Simulation summary

HfWCN (space group P3m1) | rev-vdW-DF2 | volume 10.9 Å³/atom